Relaxed structures from a DFT study of Ag on Mo's site in free-standing monolayer 2H-MoTe2

They can include metastable forms and reference structures, such as a clean host or a free molecule. Learned potentials proposed many of the starting structures, and made any amorphous part.

A slab (AgMo35Te72, charge -1, net moment 6 μB), relaxed in HSE06:
108
Lattice="21.0747 0 0 -10.5374 18.2512 0 0 0 20" pbc="T T F"
Te 7.023 2.019 8.218
Te 10.538 2.03 8.209
Te 14.052 2.019 8.217
Te 0 2.208 8.226
Te 5.261 5.072 8.218
Te 8.778 5.067 8.22
Te 12.298 5.067 8.221
Te 15.815 5.072 8.217
Te -1.758 5.18 8.152
Te 1.759 5.179 8.153
Te -3.517 8.134 8.212
Te 3.517 8.133 8.212
Te 7.027 8.109 8.209
Te 10.538 8.115 8.22
Te 14.048 8.11 8.209
Te 0 8.155 8.217
Te -5.253 11.139 8.212
Te 5.252 11.138 8.211
Te -1.748 11.159 8.203
Te 1.747 11.159 8.203
Te 8.774 11.157 8.217
Te 12.301 11.157 8.217
Te -6.933 14.139 8.152
Te 6.932 14.138 8.151
Te -3.476 14.175 8.217
Te 0 14.186 8.203
Te 3.475 14.174 8.216
Te -8.632 17.149 8.226
Te 8.631 17.148 8.226
Te -5.176 17.185 8.154
Te -1.736 17.231 8.212
Te 1.736 17.231 8.212
Te 5.175 17.184 8.152
Te 3.477 2.007 8.277
Te 17.599 2.007 8.277
Te 10.538 14.232 8.274
Ag -0.001 0.007 9.995
Mo 10.537 0.006 10.001
Mo 8.785 3.031 10.001
Mo 12.291 3.03 10.001
Mo 5.285 3.052 10.001
Mo 15.79 3.051 10
Mo -1.762 3.269 10
Mo 1.764 3.267 10.001
Mo -3.501 6.117 10.001
Mo 0 6.135 10.001
Mo 3.502 6.117 10.001
Mo 7.018 6.091 10.001
Mo 10.538 6.083 10.001
Mo 14.058 6.091 10.001
Mo 5.275 9.122 10.001
Mo 8.77 9.126 10
Mo 12.305 9.126 10
Mo 15.8 9.122 10.001
Mo -1.762 9.154 10.001
Mo 1.762 9.153 10.001
Mo -3.492 12.149 10.001
Mo 3.492 12.149 10
Mo 10.537 12.145 9.999
Mo -6.992 12.16 10
Mo 0 12.168 10.001
Mo 6.992 12.16 10
Mo -8.592 15.09 9.999
Mo 8.591 15.089 9.998
Mo -5.227 15.185 10.001
Mo -1.73 15.201 10.001
Mo 1.73 15.201 10.001
Mo 5.226 15.184 9.999
Mo -6.83 18.144 10.001
Mo 6.829 18.142 9.999
Mo -3.491 18.225 10.001
Mo 3.491 18.225 10
Te 3.477 2.007 11.725
Te 17.6 2.006 11.723
Te 10.537 14.233 11.723
Te 7.023 2.019 11.784
Te 10.538 2.03 11.793
Te 14.053 2.019 11.784
Te 0 2.206 11.775
Te 5.261 5.073 11.784
Te 8.778 5.067 11.781
Te 12.298 5.067 11.781
Te 15.815 5.072 11.784
Te -1.758 5.179 11.849
Te 1.758 5.179 11.849
Te -3.517 8.133 11.79
Te 3.518 8.133 11.79
Te 7.027 8.11 11.793
Te 10.538 8.115 11.781
Te 14.048 8.11 11.793
Te 0 8.155 11.785
Te -5.253 11.139 11.789
Te 5.253 11.139 11.789
Te -1.748 11.159 11.799
Te 1.748 11.159 11.799
Te 8.775 11.158 11.783
Te 12.3 11.158 11.784
Te -6.934 14.14 11.848
Te 6.933 14.139 11.847
Te -3.476 14.175 11.785
Te 0 14.186 11.799
Te 3.476 14.174 11.784
Te -8.634 17.149 11.773
Te 8.633 17.148 11.772
Te -5.176 17.185 11.848
Te -1.736 17.231 11.79
Te 1.736 17.231 11.789
Te 5.176 17.184 11.847

A slab (AgMo35Te72, charge -1, net moment 2 μB), relaxed in HSE06:
108
Lattice="21.0747 0 0 -10.5374 18.2512 0 0 0 20" pbc="T T F"
Te -1.753 5.156 8.127
Te 5.134 17.182 8.128
Te 3.525 2.026 8.247
Te 7.043 2.025 8.217
Te 10.54 2.034 8.207
Te 14.042 2.021 8.212
Te 1.754 5.138 8.158
Te 5.264 5.082 8.222
Te 8.781 5.077 8.216
Te 12.3 5.075 8.221
Te 15.816 5.076 8.218
Te -3.518 8.125 8.215
Te 0.002 8.13 8.225
Te 3.518 8.128 8.207
Te 7.03 8.122 8.21
Te 10.538 8.123 8.214
Te 14.046 8.12 8.206
Te -5.255 11.146 8.206
Te 5.254 11.145 8.207
Te -1.75 11.151 8.201
Te 1.746 11.151 8.203
Te 8.778 11.171 8.214
Te 12.295 11.168 8.218
Te -6.959 14.163 8.191
Te -3.48 14.174 8.215
Te -0.003 14.18 8.202
Te 3.473 14.169 8.212
Te 6.954 14.167 8.19
Te 10.54 14.244 8.246
Te -8.554 17.181 8.169
Te -5.148 17.197 8.151
Te -1.725 17.227 8.204
Te 1.725 17.227 8.21
Te 8.556 17.197 8.182
Te -0.007 2.049 8.345
Te 17.587 2.01 8.286
Mo 10.534 0.006 9.999
Mo 8.796 3.044 9.999
Mo 12.29 3.034 9.999
Mo 5.303 3.054 9.999
Mo 15.771 3.056 9.999
Mo 1.813 3.22 10
Mo -1.774 3.285 10.001
Mo -3.483 6.1 9.999
Mo -0.011 6.09 10
Mo 3.49 6.116 9.999
Mo 7.026 6.103 9.999
Mo 10.538 6.095 9.999
Mo 14.06 6.104 9.999
Mo -1.763 9.146 9.999
Mo 1.768 9.143 9.999
Mo 5.272 9.129 9.999
Mo 8.78 9.141 9.999
Mo 12.298 9.134 9.999
Mo 15.796 9.131 9.999
Mo -3.495 12.148 9.999
Mo 3.493 12.148 9.999
Mo -6.994 12.159 9.998
Mo -0.004 12.162 9.999
Mo 6.995 12.159 9.999
Mo 10.535 12.183 9.998
Mo -8.66 15.175 9.997
Mo -5.222 15.2 9.998
Mo -1.731 15.201 9.999
Mo 1.728 15.194 9.999
Mo 5.205 15.203 9.999
Mo 8.658 15.159 9.997
Ag 10.541 17.712 9.992
Mo 6.755 18.134 9.998
Mo -6.79 18.19 9.999
Mo -3.463 18.227 9.999
Mo 3.476 18.226 9.999
Te 17.586 2.009 11.713
Te -0.007 2.057 11.662
Te 10.54 14.245 11.748
Te 3.525 2.025 11.752
Te 7.043 2.025 11.782
Te 10.54 2.034 11.791
Te 14.042 2.021 11.786
Te 1.754 5.139 11.842
Te 5.264 5.083 11.776
Te 8.782 5.078 11.782
Te 12.3 5.075 11.776
Te 15.816 5.076 11.78
Te -3.519 8.126 11.783
Te 0.002 8.131 11.773
Te 3.518 8.128 11.791
Te 7.03 8.123 11.788
Te 10.538 8.123 11.783
Te 14.046 8.12 11.791
Te -5.255 11.146 11.792
Te 5.255 11.146 11.79
Te -1.75 11.151 11.797
Te 1.746 11.151 11.795
Te 8.779 11.172 11.782
Te 12.294 11.169 11.779
Te -6.961 14.164 11.805
Te -3.48 14.174 11.782
Te -0.003 14.179 11.796
Te 3.473 14.169 11.786
Te 6.955 14.168 11.806
Te -8.558 17.183 11.824
Te -5.149 17.197 11.846
Te -1.726 17.227 11.794
Te 1.725 17.227 11.788
Te 8.561 17.199 11.811
Te -1.753 5.158 11.873
Te 5.135 17.181 11.869

A slab (AgMo35Te72, charge -2, net moment 1 μB), relaxed in r2SCAN+rVV10:
108
Lattice="21.2375 0 0 -10.6187 18.3922 0 0 0 20" pbc="T T F"
Te 8.651 17.243 8.001
Te 6.998 14.241 8.099
Te 5.221 17.328 8.098
Te 7.065 2.041 8.24
Te 10.618 2.045 8.193
Te 14.17 2.031 8.182
Te 17.76 2.036 8.222
Te 1.77 5.144 8.22
Te 5.3 5.101 8.242
Te 8.846 5.108 8.208
Te 12.4 5.109 8.192
Te 15.952 5.111 8.192
Te -1.744 5.182 8.165
Te -3.537 8.187 8.192
Te 0.004 8.189 8.218
Te 3.537 8.178 8.202
Te 7.079 8.172 8.198
Te 10.624 8.182 8.194
Te 14.162 8.175 8.182
Te -5.3 11.237 8.194
Te -1.771 11.241 8.18
Te 1.751 11.234 8.18
Te 5.282 11.219 8.172
Te 8.842 11.25 8.186
Te 12.402 11.255 8.196
Te -7.009 14.288 8.166
Te -3.53 14.305 8.217
Te -0.016 14.293 8.178
Te 3.496 14.28 8.165
Te 10.639 14.346 8.22
Te -5.298 17.357 8.223
Te -1.772 17.369 8.198
Te 1.74 17.357 8.168
Te 3.519 2.031 8.336
Te -0.008 2.064 8.408
Te -8.852 17.341 8.379
Mo 8.698 15.234 9.908
Mo 5.271 15.304 9.934
Mo 6.939 18.298 9.904
Mo 8.864 3.063 10.002
Mo 12.399 3.057 9.976
Mo 15.935 3.063 9.967
Mo -1.805 3.271 10.039
Mo 7.085 6.144 10.005
Mo 10.629 6.134 9.984
Mo 14.174 6.138 9.979
Mo -3.513 6.153 9.988
Mo -0.001 6.161 10.03
Mo 3.529 6.172 10.022
Mo -1.777 9.222 9.99
Mo 1.777 9.22 9.995
Mo 5.305 9.201 9.987
Mo 8.847 9.204 9.98
Mo 12.404 9.201 9.981
Mo 15.926 9.195 9.982
Mo -3.523 12.245 9.99
Mo 3.516 12.245 9.969
Mo 7.027 12.246 9.966
Mo -7.05 12.272 9.992
Mo -0.01 12.258 9.981
Mo 10.619 12.26 9.972
Mo -8.701 15.191 10.034
Mo -5.289 15.314 10.027
Mo -1.748 15.323 9.992
Mo 1.743 15.316 9.967
Mo -3.513 18.364 10.018
Mo 0.002 18.387 9.982
Mo 3.506 18.354 9.961
Mo 5.328 3.078 10.056
Mo 1.819 3.243 10.111
Mo -6.919 18.348 10.12
Ag 0.575 0.333 10.32
Te 8.882 17.382 11.538
Te 17.718 1.97 11.717
Te 3.523 14.297 11.748
Te 10.565 14.347 11.723
Te 7.113 2.037 11.809
Te 10.644 2.039 11.779
Te 14.177 2.021 11.754
Te 5.32 5.142 11.813
Te 8.865 5.116 11.785
Te 12.406 5.104 11.766
Te 15.943 5.094 11.765
Te -3.547 8.192 11.779
Te -0.003 8.225 11.791
Te 3.547 8.216 11.8
Te 7.087 8.195 11.783
Te 10.625 8.186 11.768
Te 14.16 8.172 11.777
Te -5.298 11.224 11.78
Te -1.764 11.246 11.792
Te 5.289 11.244 11.776
Te 1.763 11.257 11.784
Te 8.837 11.26 11.758
Te 12.384 11.253 11.769
Te -3.5 14.281 11.788
Te 0.01 14.295 11.782
Te 7.017 14.286 11.77
Te 5.268 17.327 11.765
Te -1.731 17.359 11.795
Te 1.765 17.354 11.771
Te 3.566 2.063 11.86
Te -1.78 5.213 11.877
Te 1.783 5.238 11.889
Te -6.999 14.246 11.874
Te -5.188 17.321 11.883
Te -0.019 2.351 11.999
Te -8.613 17.213 11.971

A slab (AgMo35Te72, charge -2, net moment 3 μB), relaxed in r2SCAN+rVV10:
108
Lattice="21.2375 0 0 -10.6187 18.3922 0 0 0 20" pbc="T T F"
Te -8.563 17.306 8.034
Te 8.527 17.261 7.989
Te 6.976 14.243 8.122
Te -6.991 14.26 8.128
Te 10.621 14.327 8.133
Te 5.154 17.322 8.1
Te -5.191 17.352 8.141
Te 7.08 2.049 8.241
Te 10.625 2.048 8.221
Te 14.174 2.041 8.222
Te 5.297 5.113 8.246
Te 8.848 5.107 8.226
Te 12.404 5.104 8.225
Te 15.959 5.104 8.229
Te -1.742 5.153 8.215
Te -3.527 8.178 8.222
Te 0.005 8.178 8.247
Te 3.531 8.179 8.217
Te 7.073 8.167 8.211
Te 10.624 8.168 8.2
Te 14.172 8.165 8.203
Te -5.282 11.223 8.186
Te -1.758 11.231 8.203
Te 1.751 11.228 8.206
Te 5.277 11.214 8.184
Te 8.836 11.233 8.167
Te 12.406 11.235 8.172
Te -3.5 14.289 8.201
Te -0.007 14.291 8.199
Te 3.481 14.273 8.188
Te -1.741 17.367 8.207
Te 1.733 17.363 8.208
Te 3.509 2.081 8.286
Te 17.79 2.05 8.298
Te 1.76 5.132 8.252
Te 0.017 1.954 8.46
Ag 10.591 17.76 9.709
Mo 10.618 12.275 9.928
Mo -8.743 15.297 9.885
Mo 8.731 15.272 9.876
Mo 6.842 18.273 9.939
Mo 10.616 0 10.014
Mo 5.329 3.077 10.042
Mo 8.866 3.065 10.02
Mo 12.398 3.054 10.013
Mo 15.927 3.066 10.019
Mo 7.084 6.141 10.018
Mo 10.626 6.135 10.006
Mo 14.177 6.137 10.009
Mo -3.52 6.159 10.027
Mo 3.536 6.182 10.036
Mo -5.31 9.205 9.999
Mo -1.77 9.22 10.019
Mo 1.778 9.217 10.022
Mo 5.305 9.203 10.002
Mo 8.853 9.207 9.982
Mo 12.398 9.201 9.981
Mo -3.525 12.248 9.993
Mo 3.521 12.245 9.991
Mo 7.046 12.244 9.961
Mo -7.05 12.259 9.964
Mo -0.005 12.263 10.006
Mo -5.275 15.323 9.97
Mo -1.746 15.322 10.003
Mo 1.742 15.312 9.998
Mo 5.247 15.315 9.957
Mo -6.866 18.356 9.982
Mo -3.494 18.362 10.012
Mo 3.505 18.362 9.999
Mo 1.81 3.202 10.123
Mo -1.728 3.252 10.101
Mo -0.006 6.161 10.065
Te 17.744 1.975 11.742
Te 8.86 11.274 11.746
Te 12.379 11.273 11.744
Te 7.05 14.3 11.741
Te 10.614 14.375 11.653
Te -8.76 17.395 11.669
Te 8.736 17.368 11.669
Te 3.561 2.012 11.818
Te 7.1 2.03 11.809
Te 10.631 2.044 11.812
Te 14.17 2.025 11.801
Te 5.313 5.126 11.819
Te 8.859 5.117 11.804
Te 12.402 5.111 11.795
Te 15.944 5.103 11.808
Te -3.548 8.203 11.809
Te 0.003 8.221 11.824
Te 3.551 8.212 11.824
Te 7.092 8.196 11.791
Te 10.625 8.194 11.779
Te 14.155 8.187 11.791
Te 5.309 11.248 11.785
Te -5.313 11.25 11.784
Te -1.771 11.254 11.809
Te 1.766 11.254 11.807
Te -7.068 14.311 11.753
Te -3.53 14.294 11.776
Te -0.003 14.296 11.807
Te 3.52 14.286 11.776
Te -5.227 17.326 11.832
Te 5.222 17.308 11.83
Te -1.745 17.356 11.814
Te 1.752 17.355 11.801
Te -1.778 5.211 11.914
Te 1.79 5.206 11.897
Te 0.013 2.27 12.011

A slab (AgMo35Te72, charge -2, net moment 1 μB), relaxed in r2SCAN+rVV10:
108
Lattice="21.2375 0 0 -10.6187 18.3922 0 0 0 20" pbc="T T F"
Te 8.575 17.241 7.999
Te -8.589 17.25 8.023
Te -6.972 14.23 8.112
Te 6.976 14.234 8.107
Te 10.618 14.279 8.135
Te -5.215 17.336 8.122
Te 5.216 17.334 8.121
Te 7.067 2.047 8.229
Te 10.624 2.049 8.221
Te 14.181 2.044 8.235
Te 5.287 5.115 8.241
Te 8.843 5.103 8.23
Te 12.404 5.102 8.232
Te 15.959 5.11 8.246
Te -1.75 5.171 8.238
Te 1.757 5.177 8.232
Te -3.524 8.191 8.229
Te 3.528 8.194 8.225
Te 7.067 8.162 8.215
Te 10.623 8.162 8.212
Te 14.177 8.16 8.219
Te -5.276 11.216 8.201
Te -1.753 11.241 8.217
Te 1.754 11.241 8.215
Te 5.279 11.218 8.197
Te 8.827 11.219 8.183
Te 12.414 11.219 8.186
Te -3.496 14.288 8.209
Te 0.001 14.302 8.206
Te 3.497 14.288 8.208
Te -1.748 17.374 8.219
Te 1.753 17.374 8.219
Te 3.476 2.076 8.279
Te 17.775 2.07 8.284
Te 0.001 8.198 8.252
Te 0.008 2.015 8.462
Ag 10.622 17.739 9.672
Mo 10.619 12.246 9.939
Mo -8.728 15.215 9.874
Mo 8.722 15.202 9.884
Mo 10.622 0.009 10.017
Mo 5.313 3.072 10.028
Mo 8.854 3.054 10.017
Mo 12.392 3.054 10.02
Mo 15.936 3.067 10.033
Mo 7.073 6.134 10.019
Mo 10.623 6.126 10.013
Mo 14.173 6.132 10.023
Mo -3.522 6.184 10.039
Mo 3.53 6.188 10.035
Mo -5.301 9.203 10.015
Mo -1.77 9.23 10.032
Mo 1.774 9.23 10.03
Mo 5.306 9.204 10.011
Mo 8.843 9.19 9.992
Mo 12.4 9.19 9.994
Mo -3.523 12.249 10.005
Mo 3.525 12.249 10.002
Mo -7.038 12.258 9.977
Mo 0.001 12.277 10.017
Mo 7.04 12.256 9.974
Mo -5.286 15.321 9.969
Mo -1.745 15.326 10.008
Mo 1.746 15.326 10.008
Mo 5.286 15.318 9.968
Mo -6.884 18.336 9.963
Mo 6.885 18.327 9.96
Mo -3.532 18.367 10.006
Mo 3.535 18.363 10.011
Mo -1.756 3.239 10.099
Mo 1.774 3.248 10.095
Mo 0.004 6.182 10.068
Te -8.824 17.393 11.616
Te 8.834 17.376 11.586
Te 10.622 14.336 11.658
Te 3.516 2.01 11.779
Te 7.075 2.03 11.803
Te 10.622 2.045 11.816
Te 14.17 2.027 11.806
Te 17.736 1.999 11.78
Te 5.3 5.115 11.814
Te 8.848 5.106 11.804
Te 12.396 5.106 11.806
Te 15.946 5.111 11.818
Te -3.541 8.213 11.831
Te 0.003 8.232 11.836
Te 3.547 8.215 11.828
Te 7.084 8.183 11.8
Te 10.621 8.184 11.789
Te 14.158 8.181 11.804
Te -5.307 11.249 11.799
Te 5.309 11.246 11.796
Te -1.765 11.265 11.82
Te 1.768 11.265 11.819
Te 8.854 11.259 11.753
Te 12.385 11.259 11.755
Te -7.06 14.307 11.772
Te -3.533 14.302 11.78
Te 0.001 14.311 11.818
Te 3.532 14.3 11.779
Te 7.053 14.293 11.777
Te -5.257 17.323 11.832
Te 5.261 17.317 11.833
Te -1.76 17.369 11.804
Te 1.762 17.368 11.807
Te -1.776 5.214 11.903
Te 1.787 5.218 11.902
Te 0.013 2.282 12.001

A slab (AgMo35Te72, charge -2, net moment 5 μB), relaxed in r2SCAN+rVV10:
108
Lattice="21.2375 0 0 -10.6187 18.3922 0 0 0 20" pbc="T T F"
Te -8.558 17.277 8.009
Te 8.563 17.277 8.009
Te -6.974 14.245 8.105
Te 6.978 14.244 8.105
Te 10.621 14.334 8.143
Te -5.165 17.325 8.092
Te 5.169 17.325 8.092
Te 7.069 2.043 8.209
Te 10.621 2.048 8.2
Te 14.173 2.043 8.21
Te 5.287 5.107 8.215
Te 8.841 5.102 8.208
Te 12.401 5.103 8.208
Te 15.955 5.106 8.216
Te -1.747 5.168 8.203
Te 1.752 5.168 8.201
Te -3.528 8.182 8.204
Te 0.002 8.192 8.225
Te 3.533 8.183 8.203
Te 7.072 8.164 8.189
Te 10.621 8.167 8.185
Te 14.17 8.163 8.189
Te -5.279 11.217 8.17
Te -1.752 11.233 8.186
Te 1.756 11.233 8.186
Te 5.283 11.217 8.169
Te 8.837 11.233 8.155
Te 12.405 11.233 8.156
Te -3.486 14.277 8.177
Te 0.002 14.292 8.179
Te 3.489 14.277 8.176
Te -1.737 17.366 8.192
Te 1.741 17.366 8.192
Te 3.462 2.056 8.29
Te 17.779 2.055 8.289
Te 0.003 1.992 8.437
Ag 10.62 17.799 9.717
Mo 7.049 12.249 9.948
Mo -7.045 12.251 9.948
Mo 10.62 12.264 9.919
Mo -8.704 15.274 9.879
Mo -5.254 15.313 9.948
Mo 5.256 15.312 9.947
Mo 8.709 15.273 9.878
Mo -6.842 18.281 9.937
Mo 6.846 18.281 9.937
Mo 10.621 0.004 9.995
Mo 5.323 3.072 10.009
Mo 8.853 3.053 9.997
Mo 12.389 3.054 9.997
Mo 15.92 3.072 10.009
Mo 7.07 6.136 9.995
Mo 10.621 6.132 9.988
Mo 14.172 6.135 9.996
Mo -3.526 6.17 10.013
Mo 0.003 6.182 10.045
Mo 3.531 6.171 10.012
Mo -5.308 9.202 9.984
Mo -1.771 9.225 10.003
Mo 1.775 9.224 10.002
Mo 5.312 9.203 9.983
Mo 8.847 9.201 9.966
Mo 12.396 9.201 9.966
Mo -3.52 12.244 9.975
Mo 3.524 12.245 9.975
Mo 0.002 12.266 9.988
Mo -1.741 15.316 9.982
Mo 1.745 15.316 9.982
Mo -3.508 18.363 9.986
Mo 3.51 18.363 9.986
Mo -1.747 3.27 10.09
Mo 1.753 3.274 10.091
Te 10.621 14.374 11.635
Te 3.506 1.984 11.737
Te 17.736 1.983 11.738
Te 8.859 11.269 11.733
Te 12.382 11.269 11.733
Te -7.04 14.294 11.746
Te 7.043 14.293 11.745
Te -8.74 17.365 11.665
Te 8.741 17.361 11.666
Te 7.079 2.026 11.787
Te 10.621 2.044 11.794
Te 14.162 2.026 11.787
Te 5.302 5.11 11.795
Te 8.847 5.109 11.779
Te 12.394 5.109 11.78
Te 15.94 5.109 11.796
Te -3.548 8.209 11.797
Te 0.002 8.234 11.809
Te 3.553 8.21 11.796
Te 7.088 8.187 11.774
Te 10.621 8.19 11.762
Te 14.153 8.186 11.775
Te -5.307 11.245 11.768
Te 5.311 11.246 11.767
Te -1.766 11.257 11.792
Te 1.77 11.257 11.791
Te -3.518 14.287 11.76
Te 0.002 14.298 11.79
Te 3.521 14.287 11.761
Te -5.221 17.309 11.822
Te 5.224 17.309 11.821
Te -1.749 17.358 11.785
Te 1.753 17.358 11.785
Te -1.779 5.232 11.896
Te 1.785 5.234 11.897
Te 0.004 2.297 11.991

A slab (AgMo35Te72, charge -2, net moment 1 μB), relaxed in HSE06:
108
Lattice="21.0747 0 0 -10.5374 18.2512 0 0 0 20" pbc="T T F"
Te 8.567 17.101 8.032
Te 6.93 14.124 8.117
Te 5.171 17.19 8.121
Te 10.536 2.029 8.208
Te 14.059 2.014 8.2
Te 1.756 5.133 8.21
Te 8.776 5.066 8.225
Te 12.302 5.067 8.208
Te 15.828 5.071 8.205
Te -1.729 5.15 8.169
Te -3.512 8.126 8.203
Te 0.003 8.135 8.227
Te 3.512 8.12 8.216
Te 7.024 8.108 8.211
Te 10.54 8.117 8.21
Te 14.052 8.111 8.193
Te -5.258 11.147 8.205
Te 1.738 11.149 8.194
Te 5.24 11.131 8.19
Te -1.756 11.156 8.191
Te 8.772 11.161 8.203
Te 12.306 11.166 8.208
Te -6.945 14.173 8.171
Te -3.494 14.189 8.227
Te -0.013 14.183 8.192
Te 3.465 14.168 8.183
Te 10.551 14.237 8.248
Te -5.234 17.211 8.219
Te -1.752 17.234 8.214
Te 1.725 17.224 8.187
Te 7.014 2.023 8.253
Te 17.62 2.014 8.25
Te 5.258 5.065 8.255
Te 3.494 2.016 8.353
Te 0.005 2.068 8.4
Te -8.757 17.208 8.373
Mo 8.604 15.105 9.928
Mo 6.869 18.144 9.927
Mo 8.796 3.036 10.01
Mo 12.3 3.032 9.986
Mo 15.804 3.045 9.978
Mo -1.784 3.265 10.043
Mo -3.488 6.11 9.992
Mo -0.001 6.127 10.03
Mo 3.5 6.13 10.027
Mo 7.028 6.098 10.012
Mo 10.546 6.086 9.993
Mo 14.065 6.092 9.985
Mo 5.266 9.128 9.996
Mo 8.776 9.131 9.988
Mo 12.31 9.129 9.987
Mo 15.801 9.122 9.985
Mo -1.765 9.154 9.994
Mo 1.762 9.152 10.001
Mo -3.494 12.148 9.994
Mo 6.972 12.147 9.978
Mo -6.993 12.172 9.996
Mo -0.01 12.164 9.988
Mo 3.486 12.15 9.98
Mo 10.539 12.154 9.981
Mo -8.612 15.071 10.038
Mo -5.236 15.19 10.029
Mo -1.732 15.203 9.999
Mo 1.728 15.196 9.978
Mo 5.219 15.178 9.951
Mo -3.482 18.219 10.025
Mo 0.002 18.248 9.992
Mo 3.474 18.215 9.975
Mo 5.295 3.058 10.058
Mo 1.796 3.263 10.099
Mo -6.838 18.178 10.112
Ag 0.533 0.306 10.289
Te 8.772 17.223 11.57
Te 17.58 1.96 11.715
Te 10.486 14.232 11.717
Te 3.529 2.043 11.834
Te 7.056 2.018 11.809
Te 10.56 2.024 11.783
Te 14.064 2.008 11.758
Te 5.275 5.103 11.811
Te 8.795 5.075 11.785
Te 12.31 5.065 11.766
Te 15.821 5.061 11.765
Te -3.521 8.131 11.775
Te 7.032 8.13 11.786
Te 10.543 8.122 11.768
Te 14.051 8.109 11.776
Te -0.005 8.168 11.788
Te 3.519 8.155 11.8
Te -5.255 11.134 11.776
Te -1.751 11.158 11.791
Te 1.747 11.169 11.785
Te 5.246 11.152 11.778
Te 8.769 11.169 11.762
Te 12.293 11.163 11.769
Te -3.468 14.166 11.787
Te 0.008 14.183 11.784
Te 3.487 14.182 11.756
Te 6.948 14.161 11.787
Te -1.715 17.223 11.796
Te 1.747 17.22 11.774
Te 5.209 17.189 11.78
Te -1.765 5.185 11.875
Te 1.764 5.213 11.894
Te -6.933 14.13 11.874
Te -8.555 17.085 11.941
Te -5.136 17.176 11.888
Te -0.016 2.322 11.968

A slab (AgMo35Te72, charge -2, net moment 3 μB), relaxed in HSE06:
108
Lattice="21.0747 0 0 -10.5374 18.2512 0 0 0 20" pbc="T T F"
Te 8.459 17.132 8.016
Te -8.483 17.156 8.046
Te -6.928 14.14 8.14
Te 6.915 14.132 8.134
Te -5.136 17.208 8.143
Te 5.105 17.184 8.107
Te 7.026 2.03 8.248
Te 10.54 2.031 8.229
Te 14.058 2.023 8.232
Te -1.735 5.128 8.208
Te 1.744 5.106 8.248
Te 8.777 5.067 8.236
Te 12.305 5.064 8.236
Te 15.83 5.069 8.235
Te -3.503 8.119 8.231
Te 3.503 8.118 8.228
Te 7.017 8.105 8.222
Te 10.539 8.106 8.212
Te 14.059 8.103 8.212
Te -5.24 11.133 8.197
Te -1.744 11.145 8.213
Te 1.737 11.142 8.217
Te 5.235 11.128 8.197
Te 8.765 11.148 8.183
Te 12.309 11.148 8.186
Te -3.468 14.173 8.212
Te -0.006 14.179 8.21
Te 3.452 14.162 8.202
Te 10.54 14.218 8.156
Te -1.725 17.231 8.219
Te 1.717 17.228 8.221
Te 17.642 2.036 8.311
Te 3.479 2.058 8.3
Te 5.254 5.074 8.252
Te 0.003 8.12 8.252
Te 0.007 1.96 8.448
Ag 10.526 17.628 9.724
Mo 10.536 12.178 9.937
Mo 8.648 15.148 9.889
Mo -8.659 15.173 9.895
Mo 6.768 18.127 9.944
Mo 10.534 0.001 10.018
Mo 8.797 3.039 10.022
Mo 12.296 3.029 10.016
Mo 5.293 3.055 10.04
Mo 15.791 3.05 10.018
Mo -3.497 6.114 10.026
Mo 3.507 6.133 10.036
Mo 7.026 6.094 10.02
Mo 10.541 6.088 10.009
Mo 14.065 6.093 10.012
Mo -5.273 9.134 10.002
Mo 1.761 9.146 10.024
Mo 5.264 9.132 10.007
Mo 8.782 9.135 9.988
Mo 12.3 9.129 9.986
Mo -1.756 9.151 10.021
Mo -3.497 12.149 9.998
Mo 3.492 12.148 9.997
Mo 6.988 12.149 9.969
Mo -6.992 12.159 9.97
Mo -0.006 12.168 10.01
Mo -5.226 15.198 9.975
Mo -1.731 15.2 10.007
Mo 1.725 15.192 10.004
Mo 5.2 15.195 9.965
Mo -6.796 18.188 9.98
Mo -3.465 18.22 10.015
Mo 3.474 18.218 10.004
Mo 1.779 3.198 10.112
Mo -1.725 3.251 10.09
Mo -0.011 6.122 10.06
Te 17.602 1.965 11.726
Te 8.789 11.186 11.746
Te 12.284 11.183 11.743
Te 6.986 14.187 11.748
Te 10.534 14.265 11.65
Te -8.67 17.234 11.683
Te 8.662 17.234 11.671
Te 3.524 1.992 11.793
Te 7.042 2.014 11.804
Te 10.546 2.028 11.81
Te 14.056 2.009 11.796
Te 5.269 5.084 11.813
Te 8.787 5.076 11.799
Te 12.303 5.071 11.789
Te 15.818 5.068 11.802
Te -3.522 8.14 11.802
Te 3.521 8.147 11.817
Te 7.035 8.131 11.788
Te 10.54 8.13 11.777
Te 14.044 8.123 11.788
Te 0 8.157 11.818
Te -5.269 11.159 11.783
Te -1.757 11.165 11.807
Te 1.75 11.165 11.804
Te 5.265 11.159 11.784
Te -7.001 14.19 11.754
Te -3.498 14.179 11.775
Te -0.004 14.184 11.806
Te 3.488 14.174 11.776
Te -5.176 17.185 11.836
Te -1.731 17.221 11.809
Te 1.735 17.221 11.799
Te 5.174 17.173 11.837
Te -1.77 5.178 11.908
Te 1.771 5.171 11.89
Te 0 2.248 11.984
